First-principles data

| Compound | Symmetry | System | Theory | Result | lab value |
|---|---|---|---|---|---|
| Li3SrTaO5 | P-1, no. 2 | - | DFT-r2SCAN | D_calc 4.84 g cm⁻³; cohesive energy per atom 5.58 eV atom⁻¹ | - |
| TaVH2Se4 | P-6m2, no. 187 | - | r2SCAN+rVV10 | D_calc 7.10 g cm⁻³; signed distance to the hull of all other phases (positive above) 31 meV per atom; cohesive energy per atom 4.31 eV atom⁻¹ | - |
| Sr2MnReO6 | I4/mmm, no. 139 | - | DFT-r2SCAN | D_calc 6.97 g cm⁻³; cohesive energy per atom 5.63 eV atom⁻¹; DOS(EF) 0.338 per eV per atom | - |
| RbKTe | P63/mmc | - | DFT-r2SCAN | D_calc 3.50 g cm⁻³; signed distance to the hull of all other phases (positive above) 26 meV per atom; cohesive energy per atom 2.49 eV atom⁻¹ | - |
| Na5Co3Mn2O10 | C2/m, no. 12 | - | DFT-r2SCAN | D_calc 4.68 g cm⁻³; cohesive energy per atom 4.47 eV atom⁻¹ | - |
| KTaWO6 | R3, no. 146 | without spin polarization | DFT-r2SCAN | D_calc 5.49 g cm⁻³; cohesive energy per atom 6.37 eV atom⁻¹ | - |
| ordered NaIn0.5Al0.5Se2 | I-4, no. 82 | - | r2SCAN+rVV10 | D_calc 3.81 g cm⁻³; signed distance to the hull of all other phases (positive above) 21 meV per atom; cohesive energy per atom 3.52 eV atom⁻¹ | - |
| zirconium trihydride (ZrH3) | R-3c, no. 167 | - | DFT-r2SCAN | D_calc 5.22 g cm⁻³; cohesive energy per atom 3.45 eV atom⁻¹; DOS(EF) 0.243 per eV per atom | - |
| platinum (Pt) | - | - | DFT-r2SCAN | D_calc 21.19 g cm⁻³; signed distance to the hull of all other phases (positive above) 2 meV per atom; cohesive energy per atom 5.68 eV atom⁻¹ | density 21.45 g/cm³ (native platinum), cohesive energy 565 kJ/mol, or 5.86 eV per atom (atomisation enthalpy) |
| AlAsO3 | R-3 | - | r2SCAN+rVV10 | D_calc 4.04 g cm⁻³; signed distance to the hull of all other phases (positive above) -3 meV per atom; cohesive energy per atom 5.41 eV atom⁻¹ | - |
| LaIr2P2 | P4/nmm | - | DFT-r2SCAN | D_calc 11.43 g cm⁻³; signed distance to the hull of all other phases (positive above) -72 meV per atom; cohesive energy per atom 6.12 eV atom⁻¹; DOS(EF) 0.37 per eV per atom | - |
| CuNi(OH)2F2 | Fdd2, no. 43 | - | DFT-r2SCAN | D_calc 4.63 g cm⁻³; signed distance to the hull of all other phases (positive above) 8 meV per atom; cohesive energy per atom 4.02 eV atom⁻¹ | - |
| spinel CoRh2S4 | - | - | DFT-r2SCAN | D_calc 5.51 g cm⁻³; cohesive energy per atom 4.53 eV atom⁻¹ | - |
| NbMoBe4 | P-3m1, no. 164 | - | DFT-r2SCAN | D_calc 5.68 g cm⁻³; signed distance to the hull of all other phases (positive above) 9 meV per atom; cohesive energy per atom 4.82 eV atom⁻¹; DOS(EF) 0.35 per eV per atom | - |
| Lu2Pt6B | Fm-3m, no. 225 | - | DFT-r2SCAN | D_calc 17.78 g cm⁻³; cohesive energy per atom 6.50 eV atom⁻¹; DOS(EF) 0.84 per eV per atom | - |
| NaAlSe2 | I4/mcm, no. 140 | - | r2SCAN+rVV10 | D_calc 3.82 g cm⁻³; signed distance to the hull of all other phases (positive above) 11 meV per atom; cohesive energy per atom 3.77 eV atom⁻¹ | - |
| NiFe2TcO6 | Pc, no. 7 | - | r2SCAN+U | D_calc 5.82 g cm⁻³; signed distance to the hull of all other phases (positive above) 63 meV per atom | - |
| WMoCl6 | F222 | - | r2SCAN+U+rVV10 | D_calc 4.23 g cm⁻³; signed distance to the hull of all other phases (positive above) 0 meV per atom | - |
| manganese orthostannate spinel | - | - | r2SCAN+U | D_calc 5.58 g cm⁻³ | - |
| Cs2Mn3S4 | Ibam, no. 72 | - | DFT-PBE | D_calc 3.98 g cm⁻³; signed distance to the hull of all other phases (positive above) -95 meV per atom; cohesive energy per atom 3.77 eV atom⁻¹ | density 3.83 g/cm³ (orthorhombic, single crystal, pycnometry) |
| perovskite CaRhO3 | - | - | DFT-r2SCAN | D_calc 5.63 g cm⁻³; signed distance to the hull of all other phases (positive above) 25 meV per atom; cohesive energy per atom 5.10 eV atom⁻¹; DOS(EF) 0.35 per eV per atom | - |
| Hf3ZrTiZn4 | I4mm | no spin | DFT-r2SCAN | D_calc 9.67 g cm⁻³; cohesive energy per atom 4.16 eV atom⁻¹; DOS(EF) 0.36 per eV per atom | - |
| RbNaCoO3 | Cmcm, no. 63 | - | r2SCAN+U | D_calc 4.22 g cm⁻³; signed distance to the hull of all other phases (positive above) 47 meV per atom | - |
| Sr2CuPdO4 | P21/m, no. 11 | - | DFT-r2SCAN | D_calc 5.77 g cm⁻³; signed distance to the hull of all other phases (positive above) 54 meV per atom; cohesive energy per atom 4.73 eV atom⁻¹ | - |